Relaxed structures from a DFT study of C on Si's site at the Si core of the basal 90° Shockley partial in SiC (P63mc)

They can include metastable forms and reference structures, such as a clean host or a free molecule. Learned potentials proposed many of the starting structures, and made any amorphous part.

The defect in the dipole's cell (C449Si447, charge +1, net moment 1 μB), relaxed in r2SCAN:
896
Lattice="19.5304 -20.1947 -1.4829 17.7455 20.1947 1.5496 0 0 12.3107" pbc="T T T"
C 7.011 -2.981 -0.083
Si 5.333 -2.254 -0.101
C 19.097 -17.971 -0.026
Si 20.899 -17.345 -0.029
C 20.98 -15.451 -0.007
C 15.679 -15.429 -0.004
Si 17.458 -14.802 -0.001
Si 22.775 -14.826 -0.002
C 17.495 -12.91 0.017
C 22.813 -12.919 0.023
Si 15.732 -12.279 0.019
Si 21.041 -12.284 0.022
Si 26.388 -12.313 0.045
C 10.427 -10.425 0.027
C 15.734 -10.401 0.036
C 21.052 -10.388 0.039
Si 13.961 -9.783 0.036
Si 19.272 -9.759 0.041
Si 24.619 -9.745 0.047
C 8.648 -7.956 0.007
Si 10.42 -7.359 0.039
C 31.81 -5.315 0.033
Si 6.935 -4.854 -0.031
Si 28.176 -4.578 0.038
C 33.725 -2.808 0.003
C 28.166 -2.598 0.014
Si 31.953 -2.16 -0.007
C 26.398 -10.394 0.05
C 13.941 -7.905 0.053
C 19.252 -7.862 0.059
C 24.616 -7.826 0.06
C 29.972 -7.825 0.051
Si 15.696 -7.26 0.06
Si 21.023 -7.228 0.062
Si 26.398 -7.176 0.061
C 10.413 -5.511 0.062
C 15.646 -5.376 0.083
C 20.971 -5.335 0.081
C 26.384 -5.252 0.073
Si 12.139 -4.821 0.084
Si 17.393 -4.727 0.086
Si 22.739 -4.688 0.085
C 12.085 -2.936 0.131
C 17.28 -2.835 0.107
C 22.623 -2.793 0.11
Si 15.482 -2.22 0.12
Si 20.793 -2.185 0.107
Si 26.228 -2.03 0.142
C 15.258 -0.334 0.147
C 20.579 -0.301 0.125
Si 18.769 0.324 0.12
Si 10.321 -2.409 0.156
Si 13.428 0.277 0.195
Si 24.008 0.389 0.169
C 25.826 -0.115 0.389
C 9.897 -0.575 0.452
C 8.309 -0.559 1.101
C 4.436 -2.876 1.45
Si 7.89 -2.393 1.442
C 2.929 -0.318 1.417
C 29.434 -0.188 1.407
Si 4.758 0.293 1.368
C 4.936 2.184 1.432
Si 6.777 2.768 1.439
Si 18.244 -17.332 1.516
C 23.654 -15.47 1.533
C 18.324 -15.442 1.534
Si 14.826 -14.783 1.538
Si 20.109 -14.811 1.536
Si 7.767 -7.352 1.539
C 7.78 -5.497 1.522
C 30.986 -2.75 1.543
Si 2.713 -2.214 1.454
Si 34.667 -2.188 1.534
Si 29.183 -2.082 1.53
C 34.87 -0.293 1.503
Si 36.681 0.333 1.509
Si 31.382 0.402 1.477
C 31.561 2.275 1.523
Si 28.125 2.926 1.523
Si 33.353 2.882 1.528
C 6.818 4.677 1.495
Si 29.926 5.42 1.547
Si 10.429 10.437 1.543
C 15.799 12.31 1.532
C 21.1 12.282 1.535
Si 17.584 12.931 1.529
Si 22.872 12.885 1.536
Si 12.241 12.973 1.531
C 17.644 14.825 1.509
C 22.909 14.762 1.513
Si 14.097 15.484 1.508
Si 19.435 15.451 1.504
C 19.552 17.349 1.473
Si 17.809 17.995 1.477
C 14.849 -12.903 1.555
C 20.149 -12.912 1.557
C 25.487 -12.943 1.577
Si 13.084 -12.28 1.555
Si 18.381 -12.282 1.559
Si 23.712 -12.293 1.567
C 13.084 -10.414 1.569
C 18.388 -10.394 1.576
C 23.725 -10.386 1.582
Si 11.311 -9.811 1.568
Si 16.613 -9.766 1.578
Si 21.942 -9.752 1.582
Si 27.291 -9.747 1.592
C 11.302 -7.95 1.578
C 16.589 -7.876 1.596
C 21.93 -7.846 1.598
C 27.296 -7.816 1.597
Si 13.053 -7.3 1.593
Si 18.353 -7.242 1.601
Si 23.708 -7.205 1.602
Si 29.08 -7.175 1.588
C 13.02 -5.427 1.619
C 18.297 -5.354 1.621
C 23.67 -5.303 1.618
C 29.093 -5.238 1.577
Si 9.543 -4.919 1.602
Si 14.753 -4.753 1.627
Si 20.055 -4.712 1.624
Si 30.921 -4.663 1.568
Si 25.45 -4.641 1.619
C 19.937 -2.819 1.644
C 25.359 -2.737 1.648
Si 18.126 -2.201 1.648
C 10.509 2.084 1.648
C 15.938 2.201 1.646
C 21.246 2.231 1.636
C 26.39 2.17 1.62
Si 12.303 2.768 1.645
Si 17.699 2.837 1.634
Si 22.975 2.888 1.629
C 12.236 4.672 1.603
C 17.613 4.726 1.607
C 22.916 4.765 1.605
C 28.151 4.795 1.556
Si 8.625 5.287 1.561
Si 14.019 5.331 1.601
Si 19.375 5.366 1.602
Si 24.659 5.424 1.593
C 8.635 7.22 1.554
C 13.991 7.239 1.577
C 19.338 7.258 1.581
C 24.642 7.292 1.578
C 29.941 7.294 1.566
Si 12.203 7.863 1.569
Si 17.556 7.879 1.577
Si 22.867 7.892 1.578
Si 28.175 7.913 1.568
C 12.205 9.778 1.551
C 17.55 9.771 1.557
C 22.856 9.763 1.562
Si 15.775 10.406 1.551
Si 21.088 10.396 1.556
Si 26.396 10.376 1.567
C 9.558 -3.089 1.666
C 14.653 -2.861 1.657
Si 12.868 -2.262 1.679
Si 23.487 -2.153 1.651
C 17.923 -0.316 1.662
C 23.221 -0.277 1.699
Si 16.107 0.308 1.677
Si 21.415 0.342 1.67
C 26.25 0.625 1.679
C 12.579 -0.379 1.761
Si 10.705 0.185 1.891
Si 7.492 0.206 2.749
C 5.618 -0.36 2.878
Si 20.9 -17.344 3.048
Si 6.935 -4.854 3.046
C 7.011 -2.981 2.994
Si 5.333 -2.254 2.976
C 32.227 -0.265 3.005
Si 2.072 0.321 2.964
Si 34.039 0.349 3.037
Si 29.016 0.555 2.999
C 7.684 2.105 2.969
C 2.237 2.213 2.987
Si 4.054 2.827 2.979
Si 5.929 5.333 3.035
C 14.975 14.842 3.049
C 20.289 14.807 3.047
Si 22.071 15.421 3.043
Si 16.779 15.464 3.044
C 16.891 17.363 3.021
C 19.099 -17.97 3.051
C 20.981 -15.45 3.071
C 15.684 -15.426 3.073
Si 17.462 -14.8 3.076
Si 22.775 -14.825 3.076
C 17.496 -12.908 3.094
C 22.813 -12.919 3.101
Si 15.733 -12.277 3.096
Si 21.041 -12.284 3.1
Si 26.388 -12.313 3.123
C 10.427 -10.422 3.103
C 15.734 -10.399 3.112
C 21.052 -10.387 3.118
C 26.398 -10.393 3.128
Si 13.961 -9.782 3.112
Si 19.272 -9.758 3.119
Si 24.619 -9.745 3.125
C 8.647 -7.955 3.084
C 13.941 -7.904 3.129
C 19.252 -7.862 3.136
C 24.617 -7.825 3.137
C 29.973 -7.825 3.129
Si 10.42 -7.359 3.116
Si 15.696 -7.26 3.138
Si 21.024 -7.227 3.14
Si 26.4 -7.176 3.138
C 10.412 -5.511 3.14
C 26.39 -5.251 3.146
C 31.813 -5.317 3.107
Si 28.186 -4.59 3.117
C 33.734 -2.812 3.079
C 28.19 -2.622 3.091
Si 31.968 -2.16 3.07
Si 26.287 -2.034 3.129
C 26.06 -0.096 3.059
C 34.198 2.238 3.062
C 28.965 2.354 3.084
Si 9.544 2.692 3.139
Si 30.765 2.94 3.074
C 9.526 4.626 3.118
C 14.934 4.709 3.146
C 20.274 4.738 3.145
C 25.551 4.803 3.119
C 30.793 4.8 3.088
Si 11.319 5.296 3.132
Si 16.707 5.353 3.141
Si 22.026 5.384 3.14
Si 27.296 5.45 3.096
C 11.309 7.22 3.11
C 16.67 7.252 3.118
C 21.994 7.267 3.12
C 27.293 7.31 3.103
Si 9.529 7.865 3.094
Si 14.883 7.872 3.113
Si 20.217 7.884 3.116
Si 25.519 7.907 3.111
C 9.536 9.79 3.082
C 14.881 9.772 3.093
C 20.207 9.767 3.098
C 25.511 9.766 3.106
Si 13.104 10.415 3.087
Si 18.437 10.403 3.092
Si 23.737 10.383 3.099
C 13.126 12.328 3.071
C 18.457 12.299 3.072
C 23.74 12.256 3.08
Si 14.92 12.943 3.068
Si 20.234 12.917 3.07
C 15.645 -5.377 3.161
C 20.972 -5.335 3.158
Si 12.139 -4.821 3.162
Si 17.393 -4.728 3.164
Si 22.74 -4.687 3.162
C 12.084 -2.936 3.208
C 17.279 -2.835 3.186
C 22.627 -2.793 3.185
Si 10.32 -2.409 3.234
Si 15.482 -2.22 3.198
Si 20.795 -2.186 3.184
C 15.257 -0.335 3.225
C 20.582 -0.303 3.202
Si 18.771 0.324 3.198
Si 24.095 0.408 3.198
C 13.245 2.17 3.197
C 18.605 2.215 3.176
C 23.863 2.27 3.171
Si 15.018 2.817 3.18
Si 20.354 2.854 3.17
Si 25.572 2.941 3.156
Si 13.428 0.277 3.273
C 9.897 -0.575 3.53
C 8.309 -0.559 4.179
Si 4.758 0.293 4.446
C 4.436 -2.876 4.527
Si 7.89 -2.393 4.52
Si 2.713 -2.214 4.532
C 2.928 -0.318 4.495
C 29.684 -0.225 4.484
C 4.936 2.184 4.51
Si 6.777 2.768 4.517
C 18.002 19.891 4.529
Si 18.247 -17.331 4.594
C 23.655 -15.47 4.611
C 18.326 -15.441 4.611
Si 14.834 -14.774 4.617
Si 20.11 -14.81 4.614
C 14.855 -12.895 4.633
C 20.149 -12.911 4.635
Si 13.091 -12.271 4.636
Si 18.382 -12.281 4.637
Si 23.712 -12.292 4.645
C 13.086 -10.408 4.649
Si 11.311 -9.809 4.646
Si 7.766 -7.352 4.617
C 7.78 -5.497 4.6
Si 30.931 -4.672 4.648
C 31.011 -2.77 4.623
Si 34.671 -2.189 4.613
Si 29.226 -2.087 4.605
C 34.876 -0.293 4.581
Si 36.684 0.333 4.587
Si 31.467 0.384 4.561
C 31.585 2.271 4.6
Si 33.365 2.885 4.606
Si 28.152 3.036 4.648
C 6.818 4.677 4.572
C 28.177 4.87 4.631
Si 8.625 5.287 4.638
Si 29.944 5.453 4.634
C 8.635 7.22 4.632
C 29.952 7.316 4.644
Si 12.203 7.863 4.647
Si 28.177 7.917 4.644
C 12.206 9.778 4.628
C 17.55 9.771 4.634
C 22.857 9.763 4.64
Si 10.429 10.437 4.621
Si 15.775 10.406 4.629
Si 21.088 10.396 4.633
Si 26.396 10.377 4.644
C 15.799 12.309 4.61
C 21.1 12.282 4.613
Si 17.585 12.93 4.607
Si 22.872 12.886 4.614
Si 12.242 12.971 4.607
C 17.644 14.824 4.587
C 22.908 14.762 4.59
Si 14.101 15.482 4.586
Si 19.435 15.451 4.581
C 19.553 17.349 4.551
Si 17.81 17.994 4.554
C 25.487 -12.943 4.655
C 18.388 -10.393 4.654
C 23.725 -10.385 4.66
Si 16.613 -9.765 4.656
Si 21.944 -9.749 4.66
Si 27.29 -9.745 4.671
C 11.301 -7.949 4.656
C 16.589 -7.876 4.674
C 21.933 -7.842 4.676
C 27.296 -7.814 4.675
Si 13.053 -7.3 4.671
Si 18.353 -7.242 4.678
Si 23.712 -7.199 4.679
Si 29.081 -7.175 4.668
C 13.02 -5.427 4.696
C 18.298 -5.354 4.698
C 23.678 -5.291 4.693
C 29.097 -5.239 4.658
Si 9.542 -4.919 4.68
Si 14.753 -4.754 4.704
Si 20.056 -4.712 4.701
Si 25.459 -4.617 4.681
C 9.557 -3.089 4.744
C 14.653 -2.861 4.735
C 19.939 -2.819 4.721
C 25.388 -2.685 4.686
Si 18.128 -2.202 4.725
Si 23.509 -2.145 4.713
C 17.925 -0.317 4.738
C 23.286 -0.266 4.739
Si 21.445 0.345 4.727
C 10.509 2.084 4.726
C 15.938 2.201 4.723
C 21.254 2.231 4.71
C 26.426 2.409 4.714
Si 12.303 2.768 4.723
Si 17.7 2.838 4.711
Si 22.986 2.881 4.711
C 12.236 4.672 4.68
C 17.614 4.726 4.684
C 22.921 4.76 4.68
Si 14.019 5.331 4.678
Si 19.376 5.366 4.68
Si 24.665 5.419 4.666
C 13.991 7.239 4.655
C 19.338 7.258 4.658
C 24.645 7.29 4.651
Si 17.557 7.879 4.654
Si 22.869 7.892 4.654
Si 12.868 -2.262 4.757
C 12.578 -0.379 4.839
Si 16.108 0.308 4.755
Si 26.683 0.583 4.869
Si 10.705 0.184 4.969
Si 7.492 0.206 5.827
Si 28.848 0.559 5.947
C 5.617 -0.36 5.957
Si 2.072 0.321 6.043
C 7.683 2.105 6.047
C 19.1 -17.97 6.131
Si 20.9 -17.344 6.127
C 20.981 -15.45 6.149
Si 6.935 -4.854 6.124
C 7.011 -2.98 6.072
Si 5.332 -2.254 6.054
C 32.259 -0.271 6.099
Si 34.052 0.348 6.125
C 2.238 2.213 6.065
C 34.205 2.238 6.141
C 29.014 2.403 6.145
Si 4.054 2.827 6.058
Si 30.772 2.95 6.149
Si 5.929 5.334 6.113
C 13.126 12.328 6.149
C 18.457 12.299 6.149
Si 14.92 12.942 6.146
Si 20.234 12.918 6.147
C 14.976 14.84 6.127
C 20.289 14.807 6.125
Si 22.07 15.421 6.12
Si 16.78 15.463 6.122
C 16.895 17.362 6.098
C 15.687 -15.425 6.151
Si 17.462 -14.8 6.154
Si 22.775 -14.825 6.154
C 17.498 -12.908 6.172
C 22.813 -12.919 6.179
Si 15.736 -12.275 6.175
Si 21.041 -12.283 6.178
Si 26.388 -12.313 6.201
C 10.427 -10.418 6.182
C 15.735 -10.397 6.191
C 21.052 -10.387 6.195
C 26.398 -10.392 6.206
Si 13.962 -9.78 6.192
Si 19.273 -9.758 6.197
Si 24.619 -9.743 6.202
C 8.647 -7.955 6.162
C 13.941 -7.902 6.208
C 19.253 -7.86 6.214
C 24.617 -7.822 6.215
C 29.973 -7.825 6.208
Si 10.419 -7.359 6.194
Si 15.696 -7.259 6.216
Si 21.025 -7.226 6.218
Si 26.398 -7.168 6.214
C 10.412 -5.511 6.218
C 15.646 -5.376 6.238
C 20.976 -5.332 6.234
C 31.815 -5.32 6.189
C 26.384 -5.236 6.221
Si 12.139 -4.821 6.239
Si 17.394 -4.727 6.241
Si 22.745 -4.683 6.236
Si 28.184 -4.578 6.194
C 33.741 -2.816 6.159
C 28.181 -2.598 6.164
Si 31.978 -2.161 6.153
Si 9.544 2.692 6.217
Si 20.357 2.852 6.246
C 9.526 4.627 6.196
C 14.934 4.709 6.223
C 20.276 4.738 6.221
C 25.544 4.833 6.213
C 30.812 4.817 6.163
Si 11.319 5.296 6.21
Si 16.707 5.353 6.218
Si 22.029 5.383 6.217
Si 27.296 5.471 6.18
C 11.309 7.22 6.187
C 16.67 7.252 6.196
C 21.996 7.267 6.196
C 27.293 7.325 6.183
Si 9.529 7.865 6.172
Si 14.883 7.872 6.191
Si 20.218 7.884 6.194
Si 25.517 7.91 6.19
C 9.536 9.79 6.161
C 14.881 9.772 6.171
C 20.207 9.767 6.175
C 25.509 9.769 6.183
Si 13.104 10.415 6.165
Si 18.437 10.403 6.17
Si 23.736 10.385 6.176
C 23.739 12.257 6.158
C 12.084 -2.936 6.286
C 17.28 -2.835 6.262
C 22.64 -2.786 6.253
Si 10.32 -2.409 6.312
Si 15.483 -2.22 6.275
Si 20.805 -2.184 6.256
Si 26.242 -2.062 6.257
C 15.258 -0.335 6.302
C 20.603 -0.3 6.267
Si 18.781 0.324 6.268
Si 24.07 0.379 6.313
C 13.245 2.17 6.274
C 18.608 2.215 6.251
C 23.867 2.264 6.254
Si 15.018 2.817 6.257
Si 25.563 2.977 6.251
C 25.871 -0.208 6.372
Si 13.428 0.277 6.351
C 9.897 -0.575 6.608
C 8.309 -0.559 7.257
C 29.631 -0.195 7.502
Si 4.757 0.293 7.524
C 4.436 -2.876 7.606
Si 7.89 -2.393 7.598
Si 2.712 -2.214 7.611
C 2.927 -0.318 7.574
Si 31.419 0.385 7.615
C 4.935 2.184 7.588
Si 6.776 2.768 7.595
C 19.553 17.349 7.629
Si 17.811 17.994 7.633
C 18.003 19.891 7.609
Si 18.243 -17.332 7.673
C 23.654 -15.47 7.689
C 18.325 -15.441 7.69
Si 14.831 -14.776 7.692
Si 20.109 -14.81 7.692
C 14.855 -12.896 7.71
C 20.149 -12.911 7.713
C 25.486 -12.943 7.732
Si 13.09 -12.272 7.713
Si 18.382 -12.281 7.715
Si 23.711 -12.292 7.723
C 13.086 -10.409 7.727
C 18.388 -10.393 7.732
C 23.725 -10.384 7.737
Si 11.311 -9.81 7.725
Si 16.613 -9.765 7.734
Si 21.943 -9.751 7.738
Si 27.29 -9.743 7.748
C 11.301 -7.949 7.734
Si 7.766 -7.352 7.695
Si 13.053 -7.3 7.749
Si 29.08 -7.171 7.745
C 7.78 -5.497 7.678
C 29.094 -5.233 7.735
Si 30.926 -4.664 7.725
C 31.002 -2.761 7.698
Si 34.673 -2.189 7.693
Si 29.215 -2.054 7.673
C 34.881 -0.293 7.668
Si 36.685 0.333 7.67
C 31.588 2.273 7.674
Si 33.362 2.883 7.683
Si 28.163 3.027 7.7
C 6.818 4.677 7.65
C 28.177 4.87 7.706
Si 8.625 5.287 7.716
Si 24.658 5.435 7.75
Si 29.947 5.453 7.706
C 8.634 7.221 7.71
C 13.991 7.239 7.733
C 19.339 7.258 7.735
C 24.641 7.301 7.733
C 29.953 7.319 7.721
Si 12.203 7.863 7.724
Si 17.557 7.879 7.732
Si 22.866 7.896 7.733
Si 28.178 7.922 7.724
C 12.206 9.778 7.706
C 17.55 9.771 7.712
C 22.855 9.766 7.718
Si 10.429 10.437 7.699
Si 15.776 10.406 7.707
Si 21.087 10.397 7.711
Si 26.395 10.377 7.722
C 15.799 12.309 7.688
C 21.099 12.283 7.691
Si 17.585 12.93 7.685
Si 22.871 12.886 7.692
Si 12.243 12.97 7.687
C 17.644 14.824 7.665
C 22.908 14.762 7.668
Si 14.103 15.48 7.665
Si 19.436 15.451 7.659
C 16.589 -7.875 7.752
C 21.93 -7.845 7.754
C 27.294 -7.808 7.752
Si 18.353 -7.241 7.756
Si 23.708 -7.202 7.757
C 13.02 -5.427 7.774
C 18.299 -5.353 7.775
C 23.67 -5.3 7.772
Si 9.542 -4.919 7.758
Si 14.753 -4.754 7.782
Si 20.058 -4.71 7.777
Si 25.449 -4.633 7.774
C 9.557 -3.089 7.822
C 14.653 -2.861 7.812
C 19.944 -2.817 7.794
C 25.363 -2.728 7.799
Si 12.868 -2.262 7.834
Si 18.131 -2.201 7.8
Si 23.496 -2.149 7.802
C 17.93 -0.316 7.81
C 23.238 -0.271 7.841
Si 16.11 0.309 7.829
Si 21.429 0.343 7.816
C 10.509 2.084 7.803
C 15.939 2.201 7.8
C 21.249 2.231 7.789
C 26.428 2.394 7.786
Si 12.303 2.768 7.801
Si 17.7 2.837 7.787
Si 22.982 2.88 7.788
C 12.236 4.672 7.758
C 17.614 4.726 7.761
C 22.919 4.762 7.759
Si 14.019 5.331 7.756
Si 19.377 5.366 7.756
C 12.579 -0.379 7.917
Si 10.705 0.184 8.047
Si 26.631 0.553 8.012
Si 7.492 0.206 8.904
C 5.618 -0.36 9.034
Si 28.825 0.547 8.994
Si 5.333 -2.254 9.132
Si 2.07 0.321 9.123
C 7.684 2.105 9.124
C 2.236 2.213 9.144
Si 4.054 2.827 9.136
C 19.095 -17.97 9.21
Si 20.898 -17.345 9.205
C 20.98 -15.451 9.227
C 15.683 -15.427 9.229
Si 17.459 -14.801 9.232
Si 22.774 -14.826 9.232
C 8.648 -7.956 9.24
Si 6.935 -4.854 9.202
C 7.011 -2.981 9.15
C 33.734 -2.813 9.236
C 28.17 -2.598 9.242
Si 31.967 -2.155 9.226
C 32.229 -0.265 9.168
Si 34.031 0.349 9.199
C 34.201 2.238 9.22
C 29.005 2.392 9.214
Si 30.764 2.943 9.217
C 30.809 4.813 9.238
Si 5.929 5.334 9.191
Si 9.529 7.866 9.25
C 9.535 9.791 9.238
C 14.882 9.772 9.249
Si 13.104 10.414 9.243
Si 18.437 10.403 9.248
C 13.127 12.327 9.228
C 18.457 12.299 9.227
C 23.739 12.257 9.236
Si 14.921 12.942 9.224
Si 20.234 12.918 9.225
C 14.976 14.839 9.207
C 20.289 14.807 9.203
Si 22.07 15.421 9.199
Si 16.78 15.463 9.201
C 16.895 17.362 9.178
C 17.496 -12.909 9.25
C 22.813 -12.919 9.256
Si 15.734 -12.277 9.253
Si 21.04 -12.284 9.256
Si 26.388 -12.312 9.278
C 10.426 -10.423 9.262
C 15.734 -10.399 9.27
C 21.052 -10.388 9.273
C 26.398 -10.392 9.283
Si 13.961 -9.783 9.271
Si 19.272 -9.758 9.275
Si 24.619 -9.743 9.28
C 13.941 -7.904 9.287
C 19.252 -7.861 9.292
C 24.616 -7.823 9.293
C 29.972 -7.823 9.285
Si 10.42 -7.359 9.272
Si 15.696 -7.26 9.294
Si 21.024 -7.227 9.295
Si 26.397 -7.17 9.296
C 10.413 -5.511 9.295
C 15.646 -5.376 9.316
C 20.972 -5.334 9.313
C 31.812 -5.318 9.266
C 26.382 -5.241 9.309
Si 12.139 -4.821 9.317
Si 17.394 -4.727 9.318
Si 22.741 -4.686 9.317
Si 28.179 -4.574 9.271
C 17.282 -2.834 9.339
C 22.629 -2.791 9.339
Si 20.797 -2.184 9.337
Si 18.773 0.324 9.349
C 18.604 2.215 9.329
C 23.861 2.265 9.333
Si 9.544 2.692 9.294
Si 15.019 2.817 9.334
Si 20.351 2.853 9.323
Si 25.561 2.976 9.319
C 9.526 4.627 9.273
C 14.935 4.709 9.3
C 20.274 4.738 9.299
C 25.542 4.832 9.289
Si 11.319 5.296 9.287
Si 16.708 5.353 9.295
Si 22.026 5.385 9.294
Si 27.296 5.467 9.255
C 11.309 7.221 9.265
C 16.67 7.251 9.273
C 21.995 7.268 9.275
C 27.293 7.323 9.261
Si 14.883 7.872 9.268
Si 20.218 7.884 9.272
Si 25.517 7.91 9.271
C 20.207 9.767 9.253
C 25.509 9.769 9.263
Si 23.736 10.385 9.254
C 12.085 -2.936 9.364
Si 10.321 -2.409 9.389
Si 15.484 -2.22 9.352
Si 26.228 -2.066 9.354
C 15.26 -0.334 9.378
C 20.583 -0.301 9.351
Si 13.429 0.278 9.427
Si 24.041 0.377 9.404
C 13.245 2.17 9.352
C 25.834 -0.213 9.519
C 9.897 -0.575 9.685
C 8.309 -0.559 10.334
C 29.599 -0.198 10.584
Si 4.758 0.293 10.602
C 4.436 -2.876 10.683
Si 7.89 -2.393 10.676
Si 2.713 -2.214 10.688
Si 29.204 -2.056 10.748
C 2.929 -0.318 10.651
C 34.858 -0.292 10.748
Si 36.674 0.334 10.749
Si 31.387 0.386 10.685
C 4.936 2.184 10.666
Si 6.777 2.768 10.672
C 6.818 4.677 10.728
C 17.644 14.824 10.743
C 22.908 14.762 10.746
Si 14.099 15.482 10.742
Si 19.435 15.451 10.737
C 19.552 17.349 10.708
Si 17.809 17.995 10.712
C 18 19.892 10.692
Si 18.238 -17.333 10.751
C 23.654 -15.47 10.766
C 18.321 -15.443 10.768
Si 14.825 -14.78 10.77
Si 20.107 -14.811 10.77
C 14.851 -12.9 10.789
C 20.148 -12.912 10.79
C 25.487 -12.943 10.81
Si 13.085 -12.281 10.792
Si 18.381 -12.282 10.792
Si 23.711 -12.293 10.8
C 13.085 -10.415 10.806
C 18.387 -10.394 10.81
C 23.725 -10.386 10.815
Si 11.311 -9.811 10.802
Si 16.613 -9.766 10.812
Si 21.943 -9.751 10.815
Si 27.29 -9.745 10.825
C 11.302 -7.95 10.812
C 16.589 -7.876 10.83
C 21.93 -7.845 10.832
C 27.295 -7.814 10.83
Si 7.767 -7.353 10.772
Si 13.053 -7.3 10.827
Si 18.353 -7.242 10.834
Si 23.709 -7.203 10.835
Si 29.079 -7.171 10.822
C 7.78 -5.497 10.755
C 29.091 -5.233 10.812
Si 9.542 -4.919 10.835
Si 30.922 -4.664 10.801
C 30.993 -2.761 10.774
Si 34.664 -2.188 10.77
C 31.577 2.27 10.75
Si 33.354 2.881 10.758
Si 28.158 3.019 10.765
C 12.236 4.672 10.835
C 17.613 4.726 10.839
C 22.916 4.763 10.837
C 28.176 4.862 10.783
Si 8.625 5.287 10.794
Si 14.019 5.331 10.834
Si 19.376 5.366 10.834
Si 24.66 5.421 10.83
Si 29.944 5.448 10.78
C 8.634 7.221 10.788
C 13.991 7.239 10.81
C 19.338 7.258 10.813
C 24.643 7.291 10.815
C 29.951 7.313 10.798
Si 12.203 7.863 10.802
Si 17.557 7.879 10.809
Si 22.868 7.892 10.812
Si 28.177 7.915 10.803
C 12.205 9.778 10.784
C 17.55 9.771 10.79
C 22.857 9.763 10.796
Si 10.429 10.438 10.777
Si 15.775 10.406 10.785
Si 21.088 10.396 10.789
Si 26.396 10.377 10.801
C 15.799 12.309 10.766
C 21.1 12.282 10.768
Si 17.584 12.931 10.763
Si 22.871 12.886 10.769
Si 12.242 12.972 10.764
C 13.02 -5.427 10.852
C 18.297 -5.354 10.853
C 23.67 -5.298 10.852
Si 14.753 -4.753 10.859
Si 20.056 -4.711 10.856
Si 25.448 -4.628 10.863
C 9.558 -3.089 10.9
C 14.654 -2.861 10.889
C 19.939 -2.818 10.875
C 25.357 -2.709 10.902
Si 12.869 -2.262 10.912
Si 18.128 -2.201 10.879
Si 23.485 -2.148 10.887
C 17.925 -0.316 10.892
C 23.213 -0.273 10.927
Si 16.108 0.309 10.909
Si 21.411 0.342 10.896
C 10.509 2.084 10.881
C 15.938 2.201 10.878
C 21.241 2.231 10.866
C 26.423 2.397 10.855
Si 12.303 2.768 10.878
Si 17.699 2.837 10.866
Si 22.973 2.884 10.861
C 12.579 -0.379 10.994
Si 10.706 0.185 11.124
Si 26.594 0.562 11.119
Si 7.492 0.206 11.982
C 5.619 -0.36 12.112
Si 28.765 0.541 12.066
Si 2.071 0.321 12.198
C 7.684 2.105 12.202
C 2.237 2.213 12.221
Si 4.054 2.827 12.213
C 32.178 -0.265 12.257
Si 34.013 0.35 12.283
C 34.19 2.237 12.299
C 28.997 2.372 12.284
Si 30.752 2.938 12.288
C 30.802 4.805 12.316
Si 5.929 5.333 12.268
Si 27.295 5.444 12.335
C 11.309 7.22 12.343
C 27.293 7.306 12.342
Si 9.529 7.865 12.327
Si 14.883 7.872 12.346
Si 20.217 7.884 12.349
Si 25.519 7.906 12.349
C 9.535 9.79 12.316
C 14.881 9.772 12.327
C 20.207 9.767 12.331
C 25.511 9.765 12.34
Si 13.104 10.415 12.321
Si 18.437 10.403 12.325
Si 23.737 10.383 12.332
C 13.126 12.329 12.305
C 18.457 12.299 12.305
C 23.74 12.256 12.313
Si 14.92 12.943 12.302
Si 20.234 12.917 12.303
C 14.974 14.842 12.284
C 20.289 14.807 12.281
Si 22.07 15.421 12.276
Si 16.778 15.465 12.278
C 16.89 17.364 12.256
C 13.245 2.17 12.43
C 18.603 2.215 12.409
C 23.842 2.267 12.406
Si 9.544 2.692 12.372
Si 15.018 2.817 12.413
Si 20.351 2.853 12.402
Si 25.553 2.941 12.396
C 9.526 4.627 12.351
C 14.934 4.709 12.379
C 20.273 4.738 12.378
C 25.545 4.804 12.378
Si 11.319 5.296 12.365
Si 16.707 5.353 12.374
Si 22.024 5.385 12.372
C 16.67 7.252 12.351
C 21.993 7.268 12.353
C 18.001 19.891 13.764
